First-principles data

NiPS in P21/c, (110) surface, 7.7 Å film
functional: DFT-r2SCAN
avg. NN distance rNN: 2.144 Å
slab thickness between the outermost nuclei: 7.407 Å
closest atom–atom distance: 2.089 Å

Cu4NiSi2S7 in P1
functional: DFT-PBEsol
a: 5.200 Å
b-axis length: 6.256 Å
unit-cell parameter c: 8.061 Å

(0 1 0) NbRh surface in P2_1/m, no. 11, 6.8 Å thick film
functional: DFT (LDA)
remark: doubtful: it includes the strain energy of another functional's geometry
specific surface energy: 2.69 J m-2

Cu5Ge in Cmmm, no. 65, Ge_Cu[0] (site 1 of 3), 36-site supercell
functional: DFT-r2SCAN
mean outward displacement of first-shell atoms from the defect site: 0.038 Å
largest host-atom relaxation distance: 0.111 Å

Mg4Au3Bi in R-3m, no. 166, C_i[0], relative to the pure elements, supercell of 32 atoms
functional: DFT-HSE06
remark: doubtful: it includes the strain energy of another functional's geometry
formation energy: 3.11 eV

(11-20) BaLaPd2Sb2 surface in P-3m1, no. 164, 4.6 Å thick film
functional: DFT-HSE06
theoretical E_gap: 0.00 eV

Ga3Al3P5As in P2, Sn substituting for Al (next to 1 As and 3 P), 1 in 6
functional: DFT (LDA)
theoretical maximum bandgap in the neighbourhood of the Fermi energy: 1.262 eV
theoretical E_LUMO − E_HOMO: 0.000 eV

Fe4CoGa2 in R-3m, no. 166
functional: DFT-r2SCAN
remark: doubtful
V/N: 12.1 A^3/atom

(0 1 0) Bi4SeTe5 surface in C2/m, no. 12, 6.5 Å thick film
functional: SevenNet-0 (machine-learned potential)
specific surface energy: 0.28 J m-2

Ga5AlP3As3 in P3m1, no. 156, v_As[0] (site 1 of 3), 36-site supercell
functional: DFT-HSE06
remark: doubtful
theoretical maximum bandgap in the neighbourhood of the Fermi energy: 0.749 eV
net spin magnetic moment per cell: 1 μB

(1 0 0) Ta3Mo surface in I4/mmm, no. 139, 9.2 Å thick film
functional: EAM (force field)
specific surface energy: 2.09 J m-2

Ir2MnTe6, (010) film, ca. 8 Å thick, in the ordered crystal's own setting, outermost Ir sites occupied by Nb
functional: DFT-HSE06
net magnetic moment μ: 0.50 Bohr magnetons per atom

Au2AgZn4 in R-3m, no. 166
functional: DFT-PBEsol
lowest zone-center optical phonon frequency (negative if imaginary): 38.50 1/cm

TaNbFe2B2 in Amm2, no. 38, C_B (site 1 of 2), 1 out of 10
functional: PBEsol+DMFT
largest screened d-shell local moment in the paramagnetic phase: 1.828 μB
maximum short-time (τ = 0) d-shell moment: 2.333 μB

Pd3NiGe4 in Pm, no. 6, As_Ge (next to 2 Ge, 2 Ni and 4 Pd), 1 out of 16
functional: DFT-PBEsol
energy of substitution: 0.34 eV

(10-10) IrNi surface in R-3m, no. 166, 6.1 Å thick film
functional: r²SCAN+rVV10
DOS near EF (about ±0.2 eV): 1.500 states/eV per atom

(0 0 1) Fe2CoPt3 surface in P2/m, no. 10, 13.0 Å thick film
functional: PBEsol+DMFT
largest screened d-shell local moment in the paramagnetic phase: 2.903 μB
maximum short-time (τ = 0) d-shell moment: 3.038 μB

Sr2TeH2 in I4/mmm, no. 139, I_Te, 1 out of 9
functional: PET-MAD-S 1.6 (machine-learned potential)
energy of substitution: 0.11 eV

(0 1 0) Cs2PdAuO4 surface in Amm2, no. 38, 10.4 Å thick film
functional: DFT-r2SCAN
theoretical E_gap: 0.00 eV

hafnium diantimonide in P4/nmm, no. 129
functional: BLYP
theoretical E_gap: 0.00 eV

Sc3CoCu2 in Cmmm, no. 65, v_Sc[0] (8-fold site), 24-site supercell
functional: PBEsol+DMFT
largest screened d-shell local moment in the paramagnetic phase: 0.185 μB
maximum short-time (τ = 0) d-shell moment: 1.420 μB

(0 0 1) Au8AgIn2 surface in Immm, no. 71, 11.8 Å thick film
functional: DFT-r2SCAN
vacuum work function: 4.57 eV

SnGeSi4 in P-3m1, neutral Si vacancy (site 3 of 4), 36-atom cell, from the pure elements
functional: DFT-PBEsol
remark: doubtful
formation energy: 2.63 eV

Zr2Pt2Se7Te in P3m1, no. 156, Ta_Zr (site 1 of 2), 1 out of 6
functional: DFT-r2SCAN
remark: doubtful: it includes the strain energy of another functional's geometry
energy of substitution: 2.35 eV